Task: estimate the r²SCAN result for Al at the Ni position (AlNi) in MnFe2Ni [P4mm] (1 in 9).
Answer: density of states N(E) averaged over approximately EF ± 0.4 eV 0.772 states/eV per atom

Task: estimate the r2SCAN+rVV10 result for Li at the Ge position (LiGe) in L12 Ni3Ge (1 in 8).
Answer: substitutional energy 1.38 eV

Task: estimate the LDA result for an ultrathin sheet of MnPt2Se6 [C2/m] (2 layers).
Answer: EA 5.14 eV

Q: What does HISS give for the KIrF6 (11-20) surface [R-3m] (11.4 Å film)?
A: The theoretical bandgap is 2.56 eV.

Q: What does mBJ give for GaAl5P6 [R3]?
A: The theoretical maximum gap around the Fermi energy is 2.606 eV and the theoretical HOMO-LUMO gap is 2.606 eV.

Task: estimate the HSE06 result for the Sr4CaO5 (110) surface [I4/m] (22.6 Å film).
Answer: theoretical lowest direct band-gap energy E_dir 3.348 eV

Task: estimate the HSE06 result for La6IrSn2 [P-62m] (remark: doubtful: it includes the strain energy of another functional's geometry).
Answer: ΔHf -0.69 eV atom⁻¹

Q: What does PBEsol give for a neutral Hf-on-Zr antisite (site 2 of 3) in HfZr3WC5 [R3m] (30-atom cell)?
A: The density of states N(E) averaged over approximately EF ± 0.4 eV is 0.238 states/eV per atom.

Task: estimate the SevenNet-0+D3(BJ) (machine-learned potential) result for a sheet of Sn2PtS6 [C2/m] (1 layer).
Answer: cleavage energy Ecl 0.39 J/m2

Task: estimate the PBEsol result for a neutral Pt vacancy (VPt) in BaPtAl6 [P4/mmm] (32-atom cell, from the pure elements).
Answer: formation energy E_f 4.10 eV

Q: What does r²SCAN give for the (100) surface of HfNb2Si2 [P4/mbm] (10.2 Å film)?
A: The average distance from each atom to its closest neighbor is 2.558 Å, the vertical distance between the film's topmost and bottommost nuclei is 8.770 Å and the shortest nearest-neighbor distance is 2.424 Å.

Q: What does r²SCAN give for the Pt2Ni3Al5 (110) surface [P4/mmm] (4.2 Å film)?
A: The work function is 4.92 eV.

Task: estimate the r²SCAN result for La2Cu2Ga [P4/mbm].
Answer: lattice parameter along the a axis 7.627 Å, lattice parameter c 3.944 Å, calculated density 6.870 g/cc, average distance from each atom to its closest neighbor 2.758 Å and shortest nearest-neighbor distance 2.452 Å

Task: estimate the r²SCAN result for Ni substituting for Co in MgLaCoAl2 [P4/mmm] (1 in 8).
Answer: density of states N(E) averaged over approximately EF ± 0.4 eV 0.395 states/eV per atom

Task: estimate the HSE06 result for Mg5CdS6 [C2/m].
Answer: lattice parameter along the a axis 6.425 Å, unit-cell parameter b 11.12 Å, lattice parameter c 6.423 Å, calculated density 3.272 g/cc, average distance from each atom to its closest neighbor 2.588 Å and lattice parameter β (conventional cell) 109.5 degrees

Q: What does PBEsol give for the CoIn (10-10) surface [P6/mmm] (10.4 Å film)?
A: The density of states N(E) averaged over approximately EF ± 0.2 eV is 1.259 states/eV per atom and the max. atomic spin moment ms is 1.397 μ_B.

Q: What does HSE06 give for Hg2Zn6SeSTe6 [Cm]?
A: The calculated density is 6.063 g/cc, the average distance from each atom to its closest neighbor is 2.583 Å, the lattice parameter along the a axis is 28.26 Å, the unit-cell parameter b is 4.333 Å, the lattice parameter c is 7.500 Å and the lattice parameter β (conventional cell) is 95.06 degrees.

Task: estimate the HSE06 result for the InBiS2 (100) surface [P2_1/m] (12.5 Å film) (remark: doubtful: it includes the strain energy of another functional's geometry).
Answer: γ_surf 0.20 J/m2

Q: What does r²SCAN give for a neutral Au vacancy in LaPdAuAg [R3m] (32-atom cell, from the pure elements)?
A: The formation energy E_f is 1.31 eV.

Q: What does OFR2 give for Sr4CaCdAl14 [I-42m] (remark: doubtful: it includes the strain energy of another functional's geometry)?
A: The energy relative to the composition-weighted average of Sr2CaAl7 and Sr2CdAl7 in their P-4m2 forms is 12.10 meV atom⁻¹.

Task: estimate the WC result for an ultrathin sheet of Sn2HfF8 [C2/m] (1 layer) (remark: doubtful: it includes the strain energy of another functional's geometry).
Answer: ΔHf -2.99 eV atom⁻¹

Task: estimate the HSE06 result for a neutral Rb interstitial in CsRbTe3 [Cc] (30-atom cell, from the pure elements) (remark: doubtful: it includes the strain energy of another functional's geometry).
Answer: formation energy E_f 0.53 eV

Task: estimate the LDA result for a neutral Sb vacancy (VSb) (next to 2 Ba, 3 Ga and 1 Sn) in BaGaSnSb3 [P2_1/m] (24-atom cell, from the pure elements) (remark: doubtful: it includes the strain energy of another functional's geometry).
Answer: formation energy E_f 1.67 eV

Q: What does r2SCAN+rVV10+SOC give for Mo at the Hf position (MoHf) in Hf2PdCu [P4/mmm] (1 in 16) (remark: doubtful: it includes the strain energy of another functional's geometry)?
A: The substitutional energy is 0.90 eV.